Computed values

Formula	Symmetry	Method	Result
Ba2MgRh	#160	r²SCAN+rVV10	real part of the relative permittivity at 633 nm -0.82; dielectric loss factor ε″ at 633 nm wavelength 12
CsPaV2O7	#123	DFT-r2SCAN	mean Cs Bader volume 32.2 Å³; mean Pa Bader volume 14.8 Å³; mean V Bader volume 7.2 Å³; mean O Bader volume 13.0 Å³
CaYSn6	#123	DFT-r2SCAN	real part of the relative permittivity at 633 nm -27; dielectric loss factor ε″ at 633 nm wavelength 24
Ga4Al	#123	DFT-r2SCAN	shear modulus G 7.7 GPa; E-modulus 22.2 GPa; Poisson's coefficient ν 0.44; ρ 5.31 g/cc; bulk modulus of elasticity 59.1 GPa; universal anisotropy 12
MnRh4Ir	#65	DFT-r2SCAN	real part of the relative permittivity at 633 nm -22; dielectric loss factor ε″ at 633 nm wavelength 39
Sr2IrC	#71	r²SCAN+rVV10	unscreened free-carrier plasma energy ħω_p 4.27 eV; smallest principal value of unscreened ħω_p 2.09 eV; position of the lowest plasmon resonance 4.29 eV; width of the transparency window above the plasmon 0.00 eV; −Re(ε)/Im(ε) at a wavelength of 633 nm 0.44; solar absorptivity of the opaque material 51 %
SmSBr	#59	r²SCAN+rVV10 shifted to the HSE06 gap	refractive index na at 589 nm 2.25; nb(589 nm) 2.30; n (E ∥ c, λ = 589 nm) 2.14
TaFeRu2	#123	DFT-r2SCAN	distance between the nearest iron and ruthenium atoms 2.64 Å; distance between the nearest tantalum and ruthenium atoms 2.69 Å
Ir2CrGa	#139	DFT-r2SCAN	gallium 4p occupation number per atom 2.4; barycentre of the filled part of the Ga 4p band referenced to the Fermi energy -4.53 eV
CaCrSi2O6	#61	r²SCAN+U	volume per atom 12.4 Å³/atom
HfCuGa	#186	DFT-r2SCAN	shear modulus G 89.6 GPa; E-modulus 221 GPa; Poisson's coefficient ν 0.23; ρ 10.7 g/cc; bulk modulus of elasticity 136 GPa; universal anisotropy 0.08
Sr3Pd6PtB2	#166	DFT-r2SCAN	ΔHf -0.64 eV atom⁻¹
Y2MgZn7	#115	DFT-r2SCAN	Fermi-level density of states 0.53 per eV per atom
CsTm2Cu3Se5	#63	r²SCAN shifted to the HSE06 gap	refractive index na at 589 nm 2.94; nb(589 nm) 2.95; n (E ∥ c, λ = 589 nm) 3.13
FeScIrO6	#163	r²SCAN+U	mean Fe Bader volume 7.8 Å³; mean Sc Bader volume 8.1 Å³; mean Ir Bader volume 10.6 Å³; mean O Bader volume 11.9 Å³
K3Ce3SnSe8	#166	r²SCAN+rVV10	distance between the nearest tin and selenium atoms 2.81 Å; distance between the nearest cerium and selenium atoms 2.95 Å; distance between the nearest potassium and selenium atoms 3.29 Å